| formula | space group | theory | net spin moment [μB per atom] |
|---|---|---|---|
| Be₂Ni₂Si | P4̄c2, #116 | r2SCAN meta-GGA | 0.00 |